Calculated properties

1. Cs$_{2}$CuCl$_{3}$Br (space group I4mm): r²SCAN atomic volume 31.4 Å³ per atom
2. CrIr2Rh (space group P4/mmm): r²SCAN atomic volume 13.7 Å³ per atom
3. Bi$_{3}$O (space group P6$_{3}$/mcm): PBEsol atomic volume 23.1 Å³ per atom
4. BeCdSe$_{2}$ (space group I$\bar{4}$2d): r²SCAN atomic volume 22.2 Å³ per atom